{"formula": "HfNbSi₄", "sg": "Amm2", "xc": "LAK", "remark": "doubtful: it includes the strain energy of another functional's geometry", "formation energy from the elements [eV atom⁻¹]": -0.35}
{"formula": "In₂Al₂PBi₃", "sg": "Pmm2", "xc": "MACE-MPA-0+D3(BJ) (machine-learned potential)", "bulk modulus K [GPa]": 49}
{"formula": "Ga4Al3As7", "sg": "R3m", "case": "R3m order with 14% unlike pairs", "xc": "LAK", "directionally averaged hole effective mass (harmonic mean) [m₀]": 0.232}
{"formula": "NiCo₂SiGe", "sg": "P6̄m2", "xc": "DFT (PBE)", "density of states within about 0.2 eV of the Fermi energy [states/eV per atom]": 0.887}
{"formula": "Pt₆HfSi₂", "sg": "P6̄", "case": "under 9 GPa pressure", "xc": "DFT (PBEsol)", "density of states within about 0.2 eV of the Fermi energy [states/eV per atom]": 0.188}
{"formula": "Sc₂LaAlO₆", "sg": "R3", "xc": "DFT (PBE)", "volume per atom [Å3/atom]": 12.3}
{"formula": "LaHgAl3", "sg": "I4mm", "xc": "SevenNet-0 (machine-learned potential)", "bulk modulus K [GPa]": 73}
{"formula": "LaTi₂SbO₆", "sg": "Cm", "case": "under 8 GPa pressure", "xc": "SCAN", "density of states within about 0.2 eV of the Fermi energy [states/eV per atom]": 0.122}
{"formula": "HfTi₃N₄Cl₄", "sg": "Cmm2", "xc": "vdW-DF-cx", "directionally averaged hole effective mass (harmonic mean) [m₀]": 0.346}
{"formula": "Mo₂Se₃S", "case": "atomically thin sheet", "xc": "Stillinger-Weber (force field)", "remark": "without LO-TO splitting", "highest-frequency Γ mode without LO–TO splitting [1/cm]": 468}
{"formula": "Ru₂Co₃Al₅", "sg": "P6̄m2", "xc": "DFT (PBE)", "volume per atom [Å3/atom]": 13.7}
{"formula": "Zr₂N₂ClBr", "case": "atomically thin sheet", "xc": "DFT-LDA", "lowest q = 0 optical phonon frequency ν_opt (minus sign if imaginary) [1/cm]": 97.22}